corundum-type In$_2$O$_3$ | r2SCAN | ΔH$_f$ -1.83 eV per atom; vs lab value: formation enthalpy -925.92 kJ/mol (α, 298 K)
ordered MgTe$_{0.8}$S$_{0.2}$ (P2$_1$/m) | r²SCAN+rVV10 | theoretical density 4.53 g/cm^3 | signed distance to the hull of all other phases (positive above) 75 meV per atom | cohesive energy 3.29 eV per atom
Ca$_2$CuTaO$_6$ (P2$_1$/c), (012)-oriented surface | r2SCAN (remark: may be polar) | surface energy γ 1.37 J/m^2
MgMo2Se7 (P21/c) | r²SCAN+rVV10 | ΔH$_f$ -0.69 eV per atom
Ti$_4$Cr$_2$AlC$_5$ (P6$_3$/mmc) | PBEsol | volume per atom 10.3 Å³ per atom
CoCrO$_4$H$_2$ (R-3m) | r²SCAN+U | energy lowering from the most stable collinear to a spiral spin structure 0.2 meV per magnetic atom
Sc$_4$FeRh$_3$ (Im-3m) | r2SCAN | volume per atom 16.6 Å³ per atom
BeBPSO$_8$ (P2) | r2SCAN | theoretical density 2.66 g/cm^3 | cohesive energy 5.43 eV per atom
TiP$_3$N$_6$ (C2/c) | r²SCAN+rVV10 | ΔH$_f$ -0.68 eV per atom
SrTiSi$_4$N$_7$ (P6$_3$mc), (10-12)-oriented surface | r2SCAN (remark: may be polar) | surface energy γ 1.80 J/m^2
BiGaZrO$_5$ (Cc) | r²SCAN+rVV10 | theoretical density 7.38 g/cm^3 | signed distance to the hull of all other phases (positive above) 38 meV per atom | cohesive energy 5.71 eV per atom
NiPtAl (Pnma) | r2SCAN | ΔH$_f$ -0.72 eV per atom
In$_4$C$_4$PH$_{12}$ClF$_{12}$ (R3m) | r2SCAN | ΔH$_f$ -1.45 eV per atom
MgAg$_4$Bi$_2$ (C2/m) | r²SCAN+rVV10 | ΔH$_f$ -0.05 eV per atom
TiTa$_2$W$_2$B$_4$C$_3$ (P-6m2) | PBEsol | ΔH$_f$ -0.64 eV per atom
Be4SiP4 (P-42m) | SCAN | theoretical density 2.37 g/cm^3
LuVSi (P-62m) | r2SCAN | theoretical density 7.66 g/cm^3 | signed distance to the hull of all other phases (positive above) 48 meV per atom | cohesive energy 5.17 eV per atom | DOS at E$_F$ 0.66 per eV per atom
La$_2$ScNiPt$_2$C$_4$ (P2$_1$/c) | r2SCAN | ΔH$_f$ -0.57 eV per atom
Ti5CN4 (I4/m) | r2SCAN | ΔH$_f$ -1.77 eV per atom
ordered GaSe$_{0.75}$S$_{0.25}$ (P3m1), (0001)-oriented surface | r²SCAN+rVV10 | surface energy γ 0.13 J/m^2
Sc$_2$Si (R-3) | r2SCAN (remark: the magnetic order is undecided) | magnetic moment 0.09 Bohr magnetons per atom
Y$_4$Fe$_3$CoB$_4$ (P-42m) | r2SCAN (remark: the magnetic order is undecided) | magnetic moment 0.42 Bohr magnetons per atom
CaSc$_2$O$_4$ (Fd-3m), partner: Al(111) | a learned potential, on a structure that it relaxed and DFT didn't | MLIP work of adhesion W$_{ad}$ with Al(111) (MLIP-relaxed structure, no DFT relaxation) 1.25 J/m^2 | wetting ratio W$_{ad}$/2γ with Al(111) (ML potential at its own optimized geometry, not DFT-optimized) 0.59 | interface energy with Al(111) from a machine-learned potential (structure relaxed with that potential, not DFT) 1.36 J/m^2
Cu2Ni2O5 (Pna21) | r²SCAN+U | magnetic moment 0.00 Bohr magnetons per atom
ZrMo2N4 (Pbcn) | r2SCAN | magnetic moment 0.00 Bohr magnetons per atom
LiMnCrS3 (R3c) | r2SCAN | ΔH$_f$ -1.15 eV per atom
Tl$_2$SnS$_3$ (Pnma) | r²SCAN+rVV10 | theoretical density 6.62 g/cm^3 | signed distance to the hull of all other phases (positive above) -15 meV per atom | cohesive energy 3.42 eV per atom; vs lab value: Tl2SnS3 (monoclinic, C2/m): density 6.27 g/cm³
Sm$_2$CrNiSi$_4$ (Pmmn) | r2SCAN | theoretical density 6.22 g/cm^3 | signed distance to the hull of all other phases (positive above) 2 meV per atom | DOS at E$_F$ 0.24 per eV per atom
Cu$_2$InGaS$_4$ (I-42m) | r2SCAN | volume per atom 19.8 Å³ per atom
Mn2Pd2GaGe (P-3m1) | r2SCAN | largest site-resolved magnetic moment 4.06 Bohr magnetons | magnetic polarization J 1.01 T | absolute DOS spin polarization at E$_F$ 3 % | energetic preference for ferromagnetism over the lowest-lying alternative ordering 55.7 meV per magnetic atom
Sn$_2$VO$_4$F (Pbca) | r²SCAN+rVV10 | volume per atom 13.4 Å³ per atom
Zr$_5$FeAu$_2$ (I4/mcm) | r2SCAN | calculated band gap E$_g$ 0.00 eV